Compound; Symmetry; Case; Theory; Remark; ¹¹⁵In isotropic hyperfine constant [MHz]; b(¹¹⁵In) (A∥ = a + 2b) [MHz]
c-In₂O₃; -; vacant O site neighboring Mg substituting for In, charge +2, spin 1/2, on the In site with 6 O at a mean 2.19 Å, about C1 symmetry, nucleus: In with 6 O at 2.11 to 2.27 Å, 2.27 Å from the atom with the most spin; DD-PBE0 on HSE06 geometries; the isotropic part lacks core polarization; -60.3; -1.80
InGaZnO₄; P2/m, no. 10; N substituting for O neighboring a Ga antisite on the Zn site, Ga and Zn ordered in rows, charge +1, spin 1/2, on the O site with 2 Ga and 2 Zn at a mean 2.03 Å, about Cs symmetry, nucleus: In with 6 O at 2.14 to 2.22 Å, 3.22 Å from the atom with the most spin; PBEsol on HSE06 geometries; the isotropic part lacks core polarization; -9.71; -0.09